[DFT (r2SCAN)] Mg3BN3 (magnesium boronitride) [P63/m], neutral V_Mg, 28-atom cell, from the pure elements: energy of formation = 5.32 eV
[optPBE-vdW] BaPt3 [R-3m], (11-20) slab, 9.1 Å film (remark: doubtful: it includes the strain energy of another functional's geometry): surface energy per unit area = 1.24 J m-2
[rMS-RPBEl] RuTlOCl4, neutral Tl vacancy in a sheet, 28-atom cell, from the pure elements (remark: doubtful: it includes the strain energy of another functional's geometry): energy of formation = 1.85 eV
[DFT-PBEsol] VRh [Cmmm], (100) slab, 14.4 Å film: DOS near EF (about ±0.2 eV) = 1.232 states/eV per atom
[Stillinger-Weber (force field)] Cd4SeSTe2 [Pm]: K0 = 48 GPa
[r2SCAN+rVV10] TaWSSe3 [P-6m2], neutral Se vacancy (site 2 of 3), 36-atom cell: mean outward NN displacement Δr around the defect = 0.205 Å, largest displacement of a host atom = 0.570 Å
[DFT (r2SCAN)] Rb2KV3Cl18 [Imm2] (remark: doubtful): CBM effective mass = 1.92 m0
[DFT-PBEsol] Mg2HgZnTe4 [P3m1]: formation energy per atom = -0.51 eV/atom
[DFT (r2SCAN)] YFe4Si2 [P42/mnm], (100) slab, 7.0 Å film: magnetization M = 1.43 μB per atom
[DFT (r2SCAN)] Ti10Al3Sb3 [P-62m], neutral Sb_Al, 32-atom cell: DOS near EF (about ±0.4 eV) = 0.792 states/eV per atom
[DFT (r2SCAN)] Cs2SnBr2Cl4 [I4/mmm], Te substituting for Br, 1 in 8: unit-cell parameter a = 7.704 Å, unit cell dimension c = 10.32 Å, d_avg (doped site to nearest atom) = 2.789 Å, relative change in mean atomic volume = 1.158 %
[PET-OMat-S (machine-learned potential)] Ti4NiGe3 [I4/mcm] (remark: without LO-TO splitting): highest-frequency Γ mode without LO–TO splitting = 340 cm-1
[DD-r2SCANH] K2HTiF7 [P21/m], Cl substituting for F (site 2 of 5), 1 in 28: computed maximum bandgap in the neighbourhood of the Fermi energy = 8.812 eV, computed occupied-unoccupied gap = 8.812 eV
[WC] Al3As2Sb [P63mc], (10-10) slab, 7.1 Å film: computed energy gap = 0.97 eV
[DFT-PBEsol] Ca2ScPd3As4 [P-4m2], neutral V_Pd (8-fold site), 40-atom cell: DOS near EF (about ±0.4 eV) = 0.401 states/eV per atom
[DFT-PBEsol] Co7Ni5 [Pmm2], neutral V_Co (site 2 of 5), 36-atom cell: DOS near EF (about ±0.4 eV) = 1.178 states/eV per atom, near-EF spin polarization = -63.52 %, total spin moment ms of the cell = 42.81 μ_B, maximum local spin moment = 1.740 μ_B
[hybrid DFT (HSE06)] BaFeO6I [P312], (11-20) slab, 5.2 Å film (remark: not the ground state; doubtful: the cell isn't fully relaxed): surface energy per unit area = 1.06 J m-2
[hybrid DFT (HSE06)] Pt4AuCu [P4/mmm]: DOS near EF (about ±0.2 eV) = 0.793 states/eV per atom
[PET-OMat-S (machine-learned potential)] Ru3Ir [P63/mmc]: formation energy per atom = -0.05 eV/atom
[hybrid DFT (HSE06)] YH2Cl [P6/mmm]: computed maximum bandgap in the neighbourhood of the Fermi energy = 1.179 eV, computed occupied-unoccupied gap = 1.179 eV
[DFT-PBEsol] KHSe3 [P-1], (100) slab, 12.6 Å film: separation of the film's two opposite outermost atomic planes = 10.77 Å, minimum atomic pair distance r_min = 1.503 Å
[hybrid DFT (HSE06)] Mg2FeTaO6 [R3], neutral Ta vacancy, 40-atom cell, from the pure elements (remark: not the ground state; doubtful: it includes the strain energy of another functional's geometry): energy of formation = 17.62 eV
[hybrid DFT (HSE06)] Ba3NiO4 [R-3c], Nb_Ni, 1 in 4 (remark: doubtful): computed maximum bandgap in the neighbourhood of the Fermi energy = 0.949 eV
[hybrid DFT (HSE06)] NiTa2F12 [P-1], two-dimensional (2D) nanosheet, 2 layers: magnetization M = 0.13 μB per atom
[PBEsol+DMFT] LaFeAl2O6 [R3], neutral Fe_Al (site 2 of 2), 40-atom cell (remark: not the ground state): long-time d-shell moment in the paramagnet (maximum over sites) = 4.751 μ_B, largest instantaneous d-shell magnetic moment = 4.774 μ_B
[hybrid DFT (HSE06)] YCu4 [I4/mmm]: DOS near EF (about ±0.4 eV) = 0.360 states/eV per atom
[r2SCAN-L] InGeO3 [P-31m], (10-10) slab, 18.5 Å film: E_vac − E_VBM = 5.55 eV
[vdW-DF2] IrInO4 [P2/c], neutral V_Ir, 24-atom cell, from the pure elements (remark: doubtful: it includes the strain energy of another functional's geometry): energy of formation = 5.91 eV
[hybrid DFT (HSE06)] Cu3SbTe4 [Pmn21], (110) slab, 11.1 Å film: computed energy gap = 0.00 eV
[DFT-PBEsol] VH4O2I2 [C2/m] (remark: doubtful: a reported test of magnetic order or of stability may not show what is said of it): unit-cell parameter a = 9.666 Å, conventional unit cell angle β = 114.2 degrees
[HSE06+D3] H2HgNCl [Pmma], two-dimensional (2D) nanosheet, 2 layers: distance between the outermost atomic planes = 10.42 Å, mean layer spacing = 4.691 Å
[WC] Ta4Co5 [I4/mmm], (100) slab, 12.0 Å film: computed energy gap = 0.00 eV